Calculations on Ti incorporated on the Hf sublattice in a sheet of HfPtSe2Te2 (substituted fraction x = 1/6) with LDA (remark: doubtful) yield an electron work function of 4.55 eV.

Calculations on the orthorhombic titanium tin sulfide TiSnS4(110) surface (Imma) (12.5 Å thick) with HSE06 yield a calculated band gap of 1.26 eV.

Calculations on gallium arsenide with HSE06@PBE yield a calculated lowest direct band-gap energy E_dir of 1.234 eV. As measured, it has a band gap of 1.43 eV (sphalerite, at Γ).

With PBE, we obtain for orthorhombic Pb2Ti2O5S (Amm2) a bulk elastic modulus of 60 GPa.

With WC, we obtain for the zinc-blende cadmium sulphide(110) surface (F-43m) (16.5 Å thick) a calculated lowest direct band-gap energy E_dir of 1.517 eV. As measured, bulk CdS (sphalerite, F-43m) has a band gap of 2.4 eV.

With PBE+D3(BJ), we obtain for B incorporated on the Be sublattice in monoclinic beryllium bromide (C2/c) (substituted fraction x = 1/10) a net magnetic moment of the simulation cell (spin only) of 0.999 Bohr magnetons.

With AM05, we obtain for cubic lanthanum yttrium nitride La3YN4 (Pm-3m) (remark: doubtful: it includes the strain energy of another functional's geometry) an enthalpy of formation of -1.34 eV per atom.

Calculations on bcc iron with PBE yield a DOS near E_F (about ±0.4 eV) of 0.916 states/eV per atom and a largest local spin magnetic moment μ_spin of 2.299 Bohr magnetons. Measurements on Fe (Im-3m) find an ordered moment of 2.18 μB (for Fe, spin moment, 3d plus 4s, neutron diffraction).

Calculations on the trigonal LiSbTe2(11-20) surface (P-3m1) (8.5 Å thick) with PBE (remark: doubtful: it includes the strain energy of another functional's geometry) yield a surface formation energy of 0.28 J/m^2.

Calculations on In2GaPAs2 (Cm) with PBEsol yield a minimum optical phonon frequency ω_min at the Γ point (imaginary modes negative) of 56.12 1/cm.

Calculations on rhombohedral ordered Na0.5Li0.5Ta0.5Nb0.5O3 (R3) with SevenNet-l3i5 (machine-learned potential) yield a Θ_D (elastic) of 422.1 K.

With PET-OMAD-S (machine-learned potential), we obtain for Si incorporated on the Al sublattice in tetragonal potassium aluminum telluride KAlTe2 (I4/mcm) (-2% (001) epitaxial strain, dopant fraction 1/8) a substitution energy E_sub of 1.44 eV.